{"formula": "SnBeCu2Se4", "sg": "I-4", "case": "Er at the Cu position, 2a site at (0, 0, 0)", "xc": "HSE06", "remark": "further charges may be stable; 4f levels left out", "trap level E_t − E_v (+2/0) [eV]": 0.83, "trap depth E_c − E_t (+2/0) [eV]": 0.37}
{"formula": "ZnSe2O5", "sg": "Pbcn", "case": "interstitial H", "xc": "HSE06", "trap level E_t − E_v (+1/-1) [eV]": 2.76, "trap depth E_c − E_t (+1/-1) [eV]": 1.64}
{"formula": "pyrochlore-type lanthanum zirconate", "case": "Zr self-interstitial", "xc": "HSE06", "trap level E_t − E_v (+4/+3) [eV]": 3.90, "trap depth E_c − E_t (+4/+3) [eV]": 1.70, "trap level E_t − E_v (+3/+2) [eV]": 3.96, "trap depth E_c − E_t (+3/+2) [eV]": 1.64, "trap level E_t − E_v (+2/-2) [eV]": 4.48, "trap depth E_c − E_t (+2/-2) [eV]": 1.13}
{"formula": "tetragonal rutile stannic oxide", "case": "complex formed by Sb at the Sn position and N at the O position", "xc": "r2SCAN", "remark": "N_O–Sb_Sn(+6) may not be converged; the host may rearrange around N_O–Sb_Sn(+6)", "trap level E_t − E_v (+6/+1) [eV]": -0.44}